First-principles data

With DFT-r2SCAN, we obtain for InRhAu$_2$ [P4/mmm, #123] a worst-axis ρ$_{0λ}$ of 47.5 ×10⁻¹⁶ Ω m². Calculations on Ni$_2$Ba$_2$CsH$_{11}$ [I4/mmm, #139] with DFT-r2SCAN yield an enthalpy of formation of -0.36 eV atom⁻¹. Calculations on BaAgAu4Sn2 [R-3m] with DFT-r2SCAN yield an elastic modulus c$_{11}$ of 105 GPa, an elastic modulus c$_{12}$ of 62.8 GPa, an elastic modulus c$_{13}$ of 44.7 GPa, an elastic modulus c$_{33}$ of 76.5 GPa, an elastic modulus c$_{44}$ of 16.6 GPa and an elastic modulus c$_{14}$ of -12.8 GPa. With DFT-r2SCAN, we obtain for cubic Laves phase Al$_2$Lu an elastic modulus c$_{11}$ of 200 GPa, an elastic modulus c$_{12}$ of 36.7 GPa and an elastic modulus c$_{44}$ of 67.1 GPa. Calculations on MoAl$_2$Ac$_3$O$_9$ [P$\bar{3}$m1, #164] with r²SCAN+U yield an average net Bader charge per Al atom of 2.59 e, an average net Bader charge per Ac atom of 2.27 e, an average net Bader charge per Mo atom of 1.91 e and an average net Bader charge per O atom of -1.54 e. Calculations on C$_{16}$H$_{20}$CuN$_4$O$_6$ [P$\bar{1}$, #2] with r²SCAN+rVV10 yield an average net Bader charge per N atom of -1.33 e, an average net Bader charge per H atom of 0.20 e, an average net Bader charge per Cu atom of 1.17 e, an average net Bader charge per C atom of 0.48 e and an average net Bader charge per O atom of -1.25 e. With r²SCAN+SOC, we obtain for Rb3BiCl6 [P21/c] a SOC-induced valence-band spin splitting of 0.00 meV, a spin-splitting parameter α of the valence band of 0.00 eV Å, a SOC-induced conduction-band spin splitting of 0.00 meV and a spin-splitting coefficient α for conduction electrons of 0.00 eV Å. With DFT-r2SCAN, we obtain for Zn$_3$AgTi$_2$ [P4/mmm, #123] a CIE L* of 77, an a* of 4, a b* (CIELAB color) of 3 and a chroma C* of 5.